NbB2 [P6/mmm], vacancy-mediated W diffusion, on Nb's site, paired with a vacancy of Nb; HSE06 on r2SCAN geometries (remark: not checked against measurements; a hybrid on so coarse a k-mesh is unreliable in a metal; activation energies built on it missed their lab check); in-plane migration barrier, (001) plane 5.77 eV
P-doped γ-InSe (space group R3m), 2% P on the Se sublattice, 3.4×10²⁰ cm⁻³, bulk layered crystal, periodic array of neutral dopants, site beside 3 In (in its layer's lower half, along z), at the undoped r2SCAN+rVV10 lattice, site symmetry 3m, no spin-orbit coupling; LAK on r2SCAN+rVV10 geometries (remark: not checked against measurements; another form is close in energy, and other methods may prefer it); Fermi level depth below the valence band maximum (undoped host, rigid-band approximation, same hole concentration) 0.237 eV; Fermi-level density of states N(EF) for the same number of holes in rigid host bands 2.4e+21 per eV per cm³
amorphous Ga-Zn oxide (Ga:Zn = 2:1), O atom (bonded to 3 Ga; to 4 Ga without the defect; 2.69 Å from the defect) at interstitial H (charge +1; as a hydroxyl; nearest metals Ga at 2.4 Å, Ga at 2.6 Å, Zn at 2.6 Å, Ga at 2.6 Å and Zn at 3.2 Å); LAK on r2SCAN geometries (remark: such values missed their lab check; a learned potential made the glass); ¹⁷O NMR quadrupolar coupling parameter C_Q 3.85 MHz
hydroxylated wurtzite ZnO(0001) (5.6 bridging OH/nm²), surface O atom (bonded to 3 Zn, and to Sn of the adsorbate; level with the adsorbate-free surface's top heavy atom) beside the adsorbed product of the step O-H* + SnMe4 → O-SnMe3* + CH4, coverage 0.92 per nm²; PBEsol ΔSCF on r2SCAN+rVV10 geometries (remark: its lab check passed, but had no case like this; the slab has an unscreened polarization field; the slab's own field lowers the top's lines by roughly 0.2 eV against the substrate's; the product may have lower forms); BE(O 1s) relative to E_vac of the surface prior to adsorption (single-line experimental calibration) 533.47 eV; O 1s BE shift from the substrate signal -0.06 eV
first transition state in the aqueous oxidation of the Ge-Si bond of Ge(OH)3-SiH3 (a cluster model of SiGe) by peracetic acid, 3 further explicit waters, etchant at 1 mol/L, multistep oxidation; at this point: Si-O forms, Ge-Si breaks and 3 H transfers; B3LYP-D4/C-PCM; germanium–silicon separation along the bond to the leaving group 2.442 angstrom; unsigned wavenumber of the imaginary mode 538 cm⁻¹
In-Ga-Zn oxide (amorphous, 2:1:3 metal atomic ratio), O atom (bonded to 2 In and 2 Zn; 2.68 Å from the defect) at an O vacancy (charge 0; the missing O was bonded to 2 In and 2 Zn; nearest metals In at 1.6 Å, Zn at 1.8 Å, In at 2.3 Å, Zn at 2.5 Å and Zn at 3.4 Å); LAK on r2SCAN geometries (remark: such values missed their lab check; a learned potential made the glass); ¹⁷O NMR quadrupolar coupling parameter C_Q -1.23 MHz
SiO2 film on Si3N4, Si atom (bonded to 1 O at 1.79 Å and 4 N at 1.79 to 2.00 Å; bonded to the added O; 3.2 Å into the amorphous Si3N4 from the interface) at interstitial O (charge -2; 2.6 Å into the amorphous Si3N4 from the interface) in a stack; DFT-HSE06 (remark: one small model of the interface); IAO partial charge on Si in the ground state 1.49 e
wurtzite BeO [P63mc], Bi_Be; DD-RSH-CAM; shortest Bi–O bond length, q = 0 2.12 angstrom; off-center displacement of Bi (charge state 0) 0.19 angstrom; shortest Bi–O bond length, q = -1 2.14 angstrom; off-center displacement of Bi (charge state -1) 0.27 angstrom; shortest Bi–O bond length, q = -2 2.13 angstrom; off-center displacement of Bi (charge state -2) 0.30 angstrom
OH-terminated α-cristobalite SiO2(101) bearing 4.9 single Si–OH groups per square nanometer, C atom (bonded to H, O and 2 C) of intact adsorbed InMe2(OiPr), coverage 0.61 per nm²; PBEsol ΔSCF on r2SCAN+rVV10 geometries (remark: not checked against measurements; at best metastable, as a reacted form is lower); core-level C 1s binding-energy shift (relative to C bonded to H, O and 2 C in gaseous InMe2(OiPr)) 0.42 eV
monoclinic HfO2 [P21/c], In on Hf's site next to Nb on Hf's site, charge -1, spin 1/2, about C1 symmetry, nucleus: Hf with 7 O at 2.05 to 2.25 Å, 3.4 Å from the atom with the most spin; DFT-HSE06 (remark: hardly checked against measurements for such a metal; the isotropic part lacks core polarization); ¹⁷⁷Hf isotropic hyperfine parameter a_iso 5.49 MHz; ¹⁷⁷Hf anisotropic hyperfine parameter b (A∥ = a + 2b) 0.52 MHz
GaSb [F-43m], interstitial copper at the 30° Shockley partial with an gallium core, Burgers vector 1/6⟨112⟩, line along ⟨110⟩, glide plane (111), core structure: glide set, with its core atoms paired along the line, one defect per 17.3 Å of line; HSE06 on r2SCAN geometries (remark: the same calculation in r2SCAN missed its lab check in Si; includes the potential of a charged line, which depends on the cell; an electronic state is unsure); defect–dislocation interaction energy at defect charge q = +1, with attraction counted as positive 0.46 eV
one In atom adsorbed on 4% biaxially tensile-strained free-standing pristine graphene; rev-vdW-DF2 on r2SCAN+rVV10 geometries (remark: not checked against measurements); penetration barrier through the sheet from the landing site 10.56 eV
ZrO2/SiO2/Si(001), O atom (bonded to 2 Si at 1.64 to 1.67 Å with an angle of 141°; 3.4 Å from the defect's centre; 1.0 Å into the amorphous SiO2 from the Si/SiO2 interface at the channel's upper face) at a Si dangling bond (backed by three Si) (charge 0; spin moment 1 μB; 0.6 Å into the Si from the Si/SiO2 interface at the channel's upper face) in a stack; r2SCAN ΔSCF on HSE06 geometries (remark: atoms' shifts narrowly missed their lab check; one small model of the interface; the mean of any spin-split line); defect-induced shift in the O 1s binding energy of the same atom -0.02 eV
surface reaction Al(C2H5)I* → Al(C2H5)* + I* on aluminum-terminated D023-ZrAl3(110); rev-vdW-DF2 (remark: this method puts whole depositions too far uphill); reaction energy at infinite separation of the adsorbed species -0.13 eV
2H-phase MoS2 (P63/mmc) with 4.17% Fe-for-Mo substitution (dopant concentration 7.7×10²⁰ cm⁻³), bulk layered crystal, periodic array of neutral dopants, at the undoped r2SCAN+rVV10 lattice, third-lowest competing form, site symmetry mm2; r2SCAN+rVV10 (remark: not checked against measurements); total-energy difference relative to the preferred form with mm2 site symmetry 0.18 eV; average first-shell distance around iron 2.283 angstrom; shortest Fe nearest-neighbor distance 2.225 angstrom; d_max(Fe–NN) 2.312 angstrom; Fe off-centering distance 0.24 angstrom
Al substituting for Si at the coincidence NiSi2–TiN interface (Si-terminated NiSi2(111), N-terminated TiN(111)), one solute atom per 0.88 nm², matched at 7:12 surface cells, rotated by 10.9°, TiN strained by -2.8% and -2.8%; RPBE (remark: not checked against measurements; an idealized interface, with no sites tried inside the TiN); segregation energy at the most stable site, relative to a substitutional site in bulk NiSi2 (negative = favorable segregation) -0.02 eV